Computed values

* Hf2Si2O5N2 in non-crystalline form, reaction Si-O + HBr → Si-Br + H-O of one molecule with one Si-O bond, for one 1.61 Å Si–O bond selected for low transition-state energy, attacked Si coordinated by 3 O and 1 N, leaving O by 2 Si, Si–O–Si angle 176°: r2SCAN on r2SCAN+rVV10 geometries (remark: barely checked against measurements; a learned potential made the glass; probably about 0.2 eV too low, to judge by coupled cluster on molecules; the search is unsure in glasses with a metal; the attacked bond doesn't fully break) transition-state energy relative to the gas-phase molecule and pristine glass 1.59 eV
* amorphous SiOCN with 11% H (modelled as Si40O40N18C10H14), reaction Si-C + HCl → Si-Cl + H-C of one molecule with one Si-C bond, mean over 3 typical bonds: r2SCAN+rVV10 (remark: barely checked against measurements; the glass is a bond-switching model; probably about 0.2 eV too low, to judge by coupled cluster on molecules; many such bonds gave no path; at some sites a higher saddle may lie on the way) transition-state energy relative to the gas-phase molecule and pristine glass 1.68 eV, activation energy E_a from the lowest-energy pre-reaction state at the bond 2.13 eV
* GeSe2 in non-crystalline form, reaction Ge-Se + HF → Ge-F + H-Se of one molecule with one Ge-Se bond, attack at the Ge of one GeSe4 unit, 2.37 Å bond taken as typical, leaving Se shared by 2 Ge with a bridging angle of 98°: PBE0-D3(BJ) on r2SCAN+rVV10 geometries (remark: barely checked against measurements; a learned potential made the glass; probably about 0.2 eV too low, to judge by coupled cluster on molecules; the highest of 2 saddles) transition-state energy relative to the gas-phase molecule and pristine glass 1.19 eV, activation energy E_a from the lowest-energy pre-reaction state at the bond 1.53 eV
* Si4O5N2 in non-crystalline form, reaction Si-O + H2 → Si-H + H-O of one molecule with one Si-O bond, minimum over the sampled bonds of this type: r2SCAN on r2SCAN+rVV10 geometries (remark: barely checked against measurements; a learned potential made the glass; probably about 0.2 eV too low, to judge by coupled cluster on molecules) transition-state energy relative to the gas-phase molecule and pristine glass 1.45 eV
* amorphous La2Si2O7, reaction Si-O + H2 → Si-H + H-O of one molecule with one Si-O bond, at one 1.63 Å bond picked for a low transition state, with the attacked Si bonded to 4 O, and the leaving O to 1 Si and 2 La at angles of 99° and 124° to the bond: rev-vdW-DF2 on r2SCAN+rVV10 geometries (remark: barely checked against measurements; a learned potential made the glass; other bonds change too; probably about 0.2 eV too low, to judge by coupled cluster on molecules; the search is unsure in glasses with a metal; the highest of 2 saddles; includes a lasting rearrangement of the glass; a higher saddle may lie on the way) transition-state energy relative to the gas-phase molecule and pristine glass 1.59 eV
* amorphous As2Se3, reaction As-Se + HF → As-F + H-Se of one molecule with one As-Se bond, at one 2.49 Å bond picked for a low transition state, with the attacked As bonded to 3 Se, and the leaving Se to 2 As at an angle of 90° to the bond: PBE0-D3(BJ) on r2SCAN+rVV10 geometries (remark: barely checked against measurements; a learned potential made the glass; probably about 0.2 eV too low, to judge by coupled cluster on molecules) transition-state energy relative to the gas-phase molecule and pristine glass 0.68 eV, activation energy E_a from the lowest-energy pre-reaction state at the bond 0.92 eV
* Si0.5Ge0.5(100)-(2×1) slab with every dimer atom bonded to a single Cl, etch step (*Ge)2SiCl2 + Cl(g) → (*Ge)SiCl3 + *Ge• (Cl• breaking the Si-Ge back bond, from the Si side; once the site has reacted with 1 Cl2), starting geometry around one Si atom: Si-Cl bonds of 2.03 and 2.09 Å, Si-Ge bonds of 2.37 and 2.43 Å, in a cell of 1.22 nm²: RPBE//r2SCAN+rVV10 (remark: r2SCAN+rVV10 missed its lab check on barriers; a higher saddle may lie on the way; includes the strain of a crowded layer; one random arrangement of the alloy; semilocal DFT tends to lower or remove radicals' barriers; the path was followed in a higher electronic state; the saddle covers only a later part of the step; the saddle may be that of another motion; without the halogen atom's spin-orbit coupling) transition state energy with respect to the separated reactants -0.16 eV
* hydrogenated amorphous carbon (a-C:H) with 36% H (modelled as C96H54), reaction C-C + HBr → C-Br + H-C of one molecule with one C-C bond, at one 1.58 Å bond picked for a low transition state, with the attacked C bonded to 1 H and 2 C, and the leaving C to 4 C at angles of 91°, 113° and 133° to the bond: rev-vdW-DF2 on r2SCAN+rVV10 geometries (remark: barely checked against measurements; the glass is a bond-switching model; probably about 0.2 eV too low, to judge by coupled cluster on molecules; the highest of 2 saddles) transition-state energy relative to the gas-phase molecule and pristine glass 0.24 eV, activation energy E_a from the lowest-energy pre-reaction state at the bond 0.74 eV
* porous organosilicate glass (SiCOH) with two methyl groups to three Si (modelled as Si27C18O45H54), reaction Si-CH3 + H2S → Si-SH + CH4 of one molecule with one Si-CH3 bond, mean over 3 typical bonds: r2SCAN+rVV10 (remark: barely checked against measurements; the glass is a bond-switching model; probably about 0.2 eV too low, to judge by coupled cluster on molecules) transition-state energy relative to the gas-phase molecule and pristine glass 2.21 eV, activation energy E_a from the lowest-energy pre-reaction state at the bond 2.56 eV
* bare InAs(001)-β2(2×4), reaction AsH2C(CH3)3(g) → AsHC(CH3)3* + H* (dissociative adsorption) at the two atoms of one dimer (bare As and bare As), top-dimer site, 2.96 nm² simulation cell: rev-vdW-DF2//r2SCAN+rVV10 (remark: r2SCAN+rVV10 missed its lab check on barriers) E_TS relative to separated reactants 0.52 eV, E_a,rev (from an intermediate) 1.27 eV
* GeSe in non-crystalline form, reaction Ge-Se + HCl → Ge-Cl + H-Se of one molecule with one Ge-Se bond, one representative reaction site, 2.43 Å bond, target Ge linked to 2 Se and 1 Ge, leaving-group Se linked to 2 Ge at 104° to that bond: r2SCAN on r2SCAN+rVV10 geometries (remark: barely checked against measurements; a learned potential made the glass; probably about 0.2 eV too low, to judge by coupled cluster on molecules; the attacked bond doesn't fully break) transition-state energy relative to the gas-phase molecule and pristine glass 1.22 eV, activation energy E_a from the lowest-energy pre-reaction state at the bond 0.65 eV
* ordinary-density a-SiO2 constructed with a bond-switching algorithm, reaction Si-O + H2 → Si-H + H-O of one molecule with one Si-O bond, single reaction site picked for a low TS: breaking bond 1.64 Å, first shell of attacked Si 4 O, first shell of leaving O 2 Si, angle at leaving atom 129°: r2SCAN+rVV10 (remark: barely checked against measurements; the glass is a bond-switching model; probably about 0.2 eV too low, to judge by coupled cluster on molecules) transition-state energy relative to the gas-phase molecule and pristine glass 1.98 eV, activation energy E_a from the lowest-energy pre-reaction state at the bond 2.11 eV
* Zn2SiO4 in non-crystalline form, reaction Zn-O + H2 → Zn-H + H-O of one molecule with one Zn-O bond, minimum over the sampled bonds of this type: PBE0-D3(BJ) on r2SCAN+rVV10 geometries (remark: barely checked against measurements; a learned potential made the glass; probably about 0.2 eV too low, to judge by coupled cluster on molecules; the search is unsure in glasses with a metal; reducing the cations instead may be far more favourable; the attacked bond doesn't fully break; a higher saddle may lie on the way) transition-state energy relative to the gas-phase molecule and pristine glass 0.01 eV
* clean InN(0001)-(2×2) surface with In adatoms, reaction Si2H6(g) → SiH3* + SiH3* (dissociative adsorption; SiH3 goes to the In adatom and SiH3 to the In rest atom) at an adatom and the nearest rest atom (bare In and bare In), 1.30 nm² slab cell: r2SCAN+rVV10 (remark: this method missed its lab check on barriers; a lower path may exist; its electronic state is in doubt) E_TS relative to separated reactants 0.42 eV, ΔE‡_rev 1.28 eV
* Ta3N5 in non-crystalline form, reaction Ta-N + H2 → Ta-H + H-N of one molecule with one Ta-N bond, one representative bond of length 2.15 Å between the attacked Ta (bound to 6 N) and the departing N (bound to 4 Ta, at 77°, 103° and 163° to the bond): r2SCAN+rVV10 (remark: barely checked against measurements; a learned potential made the glass; probably about 0.2 eV too low, to judge by coupled cluster on molecules; the search is unsure in glasses with a metal; the attacked bond doesn't fully break) transition-state energy relative to the gas-phase molecule and pristine glass 1.77 eV
* Ge(110) with a monolayer of H (one on each outermost Ge atom), etch step (*Ge)(*GeH)2Ge(NH2) + HCl(g) → (*Ge)(*GeH)GeCl(NH2) + *GeH2 (HCl breaking the Ge-Ge chain bond), periodic slab with a lateral area of 1.36 nm²: rev-vdW-DF2//r2SCAN+rVV10 (remark: r2SCAN+rVV10 missed its lab check on barriers; a higher saddle may lie on the way) TS energy relative to isolated reactants 1.27 eV, backward activation energy E_a,b 0.47 eV